Crystal; Symmetry; Functional; Formation energy from the elements [eV/atom]
WCr2PtN; P4/mmm; PBEsol; -0.35